DFT results

We ran r2SCAN+rVV10 on an isolated slab with 5 metal-atom layers built from bulk P21/c ZrO$_2$ in the ($\bar{1}$11) orientation (with 4 × (O replaced by NH) on each face per 44 Å² cell) (remark: not checked against measurements) and found that its in-plane surface stress τ in the direction of the 6.76 Å cell vector (positive in tension) is 1.29 N/m, its surface stress ⊥ 6.76 Å cell edge (+ tensile, − compressive) is 1.83 N/m and its unsigned shear surface stress along the cell's 6.76 Å side is 0.44 N/m.